Calculated properties

Calculations on AlEt3 adsorbed on amorphous HfO2 with 6.7 F per nm² (molecular adsorption, coverage 0.84 nm⁻²) with r²SCAN+rVV10 (remark: one small patch, and a learned potential made the glass; the surface is metastable, as it has a lower form) yield a closest bonding distance of adsorbate C to surface Hf of 2.68 Å, a closest bonding distance of adsorbate Al to surface O of 1.89 Å and a largest Al-C bond length change, adsorbed minus free molecule of 0.090 Å.